At the DFT (PBEsol) level, monoclinic Cd4AsPCl2 [Pm] ((2,2) superlattice) shows an average bond length from As to its 4 closest atoms of 2.561 Å and an average bond length from P to its 4 closest atoms of 2.475 Å.

According to r2SCAN meta-GGA, orthorhombic In2GaAlSb2As2 [Pmm2] ((2,2) superlattice) has an average bond length from As to its 4 closest atoms of 2.592 Å.

According to DFT (PBEsol), monoclinic InGa3As2P2 [Pm] ((2,2) superlattice) has an average bond length from As to its 4 closest atoms of 2.473 Å and an average bond length from P to its 4 closest atoms of 2.429 Å.

According to DFT (PBEsol), monoclinic GaAlSbAs [Cm] ((2,2) superlattice) has an average bond length from As to its 4 closest atoms of 2.483 Å and an average bond length from Sb to its 4 closest atoms of 2.639 Å.

At the r2SCAN meta-GGA level, monoclinic WMoP2As2 [Cm] shows an average bond length from As to its 4 closest atoms of 2.519 Å.

At the DFT (PBEsol) level, monoclinic In2GaAlAs4 [Cm] shows an average bond length from As to its 4 closest atoms of 2.547 Å.

According to DFT (PBE), orthorhombic BaNi2AsP [Cmme] ((2,2) superlattice) has an average bond length from As to its 4 closest atoms of 2.377 Å.

According to DFT (PBE), orthorhombic ordered AlSb0.5As0.5 [Pmm2] ((3,3) superlattice) has an average bond length from As to its 4 closest atoms of 2.521 Å.